{"formula": "MnNbMo6S16", "sg": "P-6m2", "xc": "r2SCAN meta-GGA", "remark": "the magnetic order is undecided", "net moment [μB/atom]": 0.03}
{"formula": "Ta2RhZn", "sg": "P4/mmm", "xc": "r2SCAN meta-GGA", "energy of formation [eV/atom]": -0.36}